DFT results

Compound  Symmetry  Case  Method  Result
Cd4GeSe6  Cc, no. 9  -  r2SCAN+rVV10 shifted to the HSE06 gap  computed absorption onset energy minus bandgap 0.19 eV; optical absorption edge at 10 μm⁻¹ (direct transitions only) 3.11 eV; linear absorption coefficient (direct transitions, 589 nm) 2.5 per μm; ideal solar cell efficiency for a 0.5 μm thick absorber with direct absorption only 23.3 %
Zr4NiIr  I422, no. 97  -  r2SCAN  ε″ (interband, 0.5 eV) 100; ε″ (interband, 0.75 eV) 73; ε″ (interband, 1 eV) 46; ε″ (interband, 1.25 eV) 38; ε″ (interband, 1.5 eV) 30; ε″ (interband, 2 eV) 23
6H-RbMgF3  -  -  r2SCAN  4p orbital population per Rb atom (occupied states) 6.0; Rb 4p-band center vs. VBM (occupied states) -6.58 eV; 2p orbital population per F atom (occupied states) 5.8; F 2p-band center vs. VBM (occupied states) -1.20 eV
Li2HgZrF8  I-4  -  r2SCAN  Li–F nearest-neighbor distance 1.88 angstrom; Zr–F nearest-neighbor distance 2.08 angstrom; Hg–F nearest-neighbor distance 2.33 angstrom
Sr2NiIr3Ga4  P-4m2, no. 115  -  r2SCAN  reflectance at 450 nm 56 %; reflectance at 550 nm 58 %; reflectance at 633 nm 61 %; reflectance at 650 nm 61 %
La3Ag4Sn4  Immm, no. 71  Sn-119 Moessbauer spectrometry  r2SCAN  average isomer shift relative to CaSnO3 or SnO2 1.81 mm/s
Ca2PdAl6  P-3m1, no. 164  -  r2SCAN  ε″ (interband, 0.5 eV) 64; ε″ (interband, 0.75 eV) 49; ε″ (interband, 1 eV) 49; ε″ (interband, 1.25 eV) 42; ε″ (interband, 1.5 eV) 33; ε″ (interband, 2 eV) 17
BiSb3  R-3m, no. 166  -  r2SCAN+rVV10  bare conduction-electron plasma energy Ep 1.76 eV; smallest principal value of unscreened ħω_p 1.68 eV; energy of the lowest plasmon mode 15.05 eV; Q_LSP (−ε′/ε″) at 633 nm 0.06; solar absorptance of an opaque sample 30 %; visible transmittance T_vis at a film thickness of 10 nm 8 %